Task: estimate the r2SCAN+rVV10 result for the 180° domain wall on (010) in polar orthorhombic (Pca21) Hf0.5Zr0.5O2 (with the tetragonal pattern kept and the polar layers shifted by half a cell, cations ordered in planes that alternate along c, at -1% biaxial strain across the polar axis) (remark: not checked against measurements).
Answer: theoretical E_g (of a single domain, on the supercell's k-mesh) 4.5 eV, theoretical E_g (with the walls, on the supercell's k-mesh) 4.5 eV, VBM position relative to the single-domain VBM 0.06 eV and ΔE_CBM (vs. single domain) 0.01 eV

Task: estimate the HSE06 on r2SCAN+rVV10 geometries result for wurtzite GaN doped with 16.7% Sc on the cation sites ((0001) epitaxial film, biaxial strain of 0%, alloy modelled by one Ga40Sc8N48 SQS, spatially uniform P reversal passing through hexagonal BN-like layers).
Answer: theoretical E_g (at the transition state) 3.2 eV

Task: estimate the HSE06 on r2SCAN+rVV10 geometries result for the antipolar Pbca phase of HfO2 with Al and Ta substituted on 6.25% and 6.25% of the cation sites, respectively (no applied stress, one SQS realization with cell contents Hf28Al2Ta2O64) (remark: not checked against measurements).
Answer: theoretical E_g (counting any defect levels) 5.3 eV

Q: What does DD-PBE0 on r2SCAN+rVV10 geometries give for perovskite-phase SrTiO3 ((110) film clamped to the lattice of SrVO3, space group Imm2) (remark: not checked against measurements)?
A: The theoretical E_g is 3.4 eV.

Q: What does HSE06 on r2SCAN+rVV10 geometries give for polar orthorhombic (Pca21) ZrO2 with Ce on 6.25% of the cation sites ((111) film at -1% biaxial strain, one quasi-random Zr30Ce2O64 cell, lowest unconstrained path found for polarization reversal in 32 formula units)?
A: The theoretical E_g (at the transition state) is 4.1 eV.

Task: estimate the PBEsol result for a coherent periodic TiO2/ZrO2 multilayer in the anatase structure with (100)-oriented layers (C2/m symmetry, alternating blocks of 2 and 1 cation planes, mechanically free) (remark: not checked against measurements).
Answer: theoretical E_g 2.4 eV

Task: estimate the HSE06 result for Gd/Nb co-doped tetragonal HfO2 (P42/nmc) with 3.12% Gd and 3.12% Nb on the cation sites (no applied stress, one SQS realization with cell contents Hf30GdNbO64) (remark: not checked against measurements; 4f levels left out).
Answer: theoretical E_g (counting any defect levels) 5.1 eV

Q: What does LDA give for rutile-phase TiO2 doped substitutionally with 1 Al in place of Ti and interstitially with 1 Li per 8 formula units (lowest-energy configuration found, zero stress, space group P1) (remark: not checked against measurements)?
A: The theoretical E_g is 2.1 eV.

Q: What does LDA give for planar-constrained hexagonal h-ZnO with 8.33% of the cations replaced by Li and 8.33% by Ga (no applied stress, one SQS realization with cell contents Zn40Li4Ga4O48) (remark: the same calculation in HSE06 missed its lab check)?
A: The theoretical E_g (counting any defect levels) is 0.9 eV.

Task: estimate the HSE06 on r2SCAN+rVV10 geometries result for rock salt GaN with Be on 2.08% of the cation sites and O on 2.08% of the anion sites (stress-free, one quasi-random Ga47BeN47O cell) (remark: this method missed its lab check).
Answer: theoretical E_g (counting any defect levels) 2.0 eV

Task: estimate the LDA result for Sr and Si co-doped wurtzite AlN (4.17% and 4.17% of cation sites, respectively) (no applied stress, one SQS realization with cell contents Al44Sr2Si2N48) (remark: the same calculation in HSE06 missed its lab check).
Answer: theoretical E_g (counting any defect levels) 3.5 eV

Task: estimate the HSE06 on r2SCAN+rVV10 geometries result for Zr-substituted perovskite BaTiO3 (5 Zr on Ti sites per 8 formula units) (one quasi-random cell, stress-free, space group Amm2) (remark: not checked against measurements; functionals give different space groups).
Answer: theoretical E_g 4.2 eV